First-principles data

Crystal & System & Method & Remark & Result \\
\hline
N on Ge's site with added H near the interface of GeO2 on Ge(001) & 4.0 Å into the Ge from interface 1 & TASK & one site in one model; a metastable level in HSE06; the same calculation in HSE06 missed its lab check & (0/-1) charge transition level above the Ge VBM 0.56 eV; (-1/-2) charge transition level above the Ge VBM 0.19 eV \\
near-interface Ge vacancy in Al$_{2}$O$_{3}$/Ge(001) & 3.3 Å into the Ge from interface 1, the upper (001) face of Ge against Al2O3, at a site bonded to 4 Ge & HISS & one site in one model; one charge is only metastable; includes a wider rearrangement of the stack; its rebonding leaves an atom further out short of a bond; not converged with the cell's size; the same calculation in HSE06 missed its lab check & (+1/0) charge transition level above the Ge VBM -0.11 eV \\
missing O atom near the interface of a HfO$_{2}$ film on Ge(001) & 3.5 Å into the amorphous HfO2 from interface 2, the lower (001) face of Ge against HfO2, at a site bonded to 3 Hf & HISS & one site in one model; the defect moves or rebonds away from this site; a lower structure may be missing; the same calculation in HSE06 missed its lab check & (+2/0) charge transition level above the Ge VBM 0.69 eV \\